DFT results

When N(CH3)2/γ-TiAl(110) (Al-terminated) (1.37 nm² cell) is calculated with rev-vdW-DF2, the work function at a coverage of 0.7 per nm² is 3.93 eV, the Δq_Bader per adsorbate (mean, negative for electron gain) at 0.7 nm⁻² is -0.94 e, the work function at a coverage of 1.5 per nm² is 3.66 eV, the Δq_Bader per adsorbate (mean, negative for electron gain) at 1.5 nm⁻² is -0.95 e, the work function at a coverage of 2.2 per nm² is 3.44 eV and the Δq_Bader per adsorbate (mean, negative for electron gain) at 2.2 nm⁻² is -0.95 e.

When Ga-site Au in β-gallium oxide (C2/m) (octahedral Ga site, charge +2, no free-carrier scattering, 1e20 defects/cm³) is calculated with HSE06 (partly with r²SCAN force constants) + T-matrix and Boltzmann transport (remark: the same calculation in r2SCAN missed its lab check on dopants that give free carriers; the longest shear waves are probably too slow), the mean inverse phonon lifetime at 1 THz from the defect mass difference alone is 0.32 ns⁻¹.

We ran scalar-relativistic PBE0 on an isolated O⁰–La⁰ atom pair (lowest electronic state found, head-on collision, by centre-of-mass energy) (remark: not checked against measurements; the basis may hold a barely bound electron too tightly) and found that its distance of closest approach at 3000 eV is 0.3123 angstrom.

When N on Si's site in C54 TiSi2 (Fddd) is calculated with PBEsol (remark: not checked against measurements), the formation energy change ΔE_form for a -1.5% hydrostatic change in cell volume is -90 meV, the formation energy change ΔE_form for a +1.5% hydrostatic change in cell volume is 80 meV, the formation energy shift under -2% in-plane biaxial strain on (001) is -184 meV, the formation energy shift under +2% in-plane biaxial strain on (001) is 78 meV, the change in defect formation energy at -1% strain under uniaxial stress along [100] is -26 meV and the change in defect formation energy at +1% strain under uniaxial stress along [100] is 12 meV.

When Si-site Sb in zinc blende silicon carbide (charge +1, no free-carrier scattering, 1e20 defects/cm³) is calculated with r²SCAN + T-matrix and Boltzmann transport (remark: this method missed its lab check on dopants that give free carriers; the defect's scattering is probably a little low), the mean defect scattering rate of 2 THz phonons is 1.0 ns⁻¹, the mean defect scattering rate of 3 THz phonons is 9.4 ns⁻¹, the mean defect scattering rate of 4 THz phonons is 95 ns⁻¹, the mean defect scattering rate of 6 THz phonons is 220 ns⁻¹, the mean defect scattering rate of 8 THz phonons is 77 ns⁻¹ and the mean defect scattering rate of 12 THz phonons is 59 ns⁻¹.

When the ruthenium vacancy on the Al/Ru-terminated (110) face of Ru2Al3 in the Os2Al3 structure (ideal cut) is calculated with r²SCAN + transition-state theory with r²SCAN vibrations (remark: this method missed its lab check on pure metals' adatoms; a lower path may exist; uses lower magnetic states in which it wasn't relaxed; this ideal face wouldn't be stable in equilibrium), the log₁₀(D⊥ / cm² s⁻¹) of the defect at 300 °C, perpendicular to [-110] is -24.7, the log10 of the surface diffusion coefficient for mass transport times layer thickness, δD_s in cm³/s, at 100 °C across [-110] for the stoichiometric crystal is -52.5, the log10 of the surface diffusion coefficient for mass transport times layer thickness, δD_s in cm³/s, at 300 °C across [-110] for the stoichiometric crystal is -37.2 and the log10 of the surface diffusion coefficient for mass transport times layer thickness, δD_s in cm³/s, at 400 °C across [-110] for the stoichiometric crystal is -33.0.

We ran HSE06 on r²SCAN geometries on a Zn atom (bonded to 4 O at 1.91 to 2.00 Å) in amorphous InGaZnO4 (cooled at 3 K/ps) (defect-free, quenched sample 4) (remark: such values missed their lab check; a learned potential made the glass; the sign means little, as η is near 1) and found that its ⁶⁷Zn quadrupole coupling constant (C_Q) is 17.2 MHz.

We ran PBEsol on rescaled r²SCAN geometries on interstitial O in Os (P63/mmc) (most stable site, O next to 4 Os, O taken from H2O with release of H2) (remark: the same calculation in r2SCAN missed its lab check on heats of solution) and found that its E_sol (no ZPE) is 5.17 eV and its energy of dissolution (r2SCAN ZPVE included) is 5.00 eV.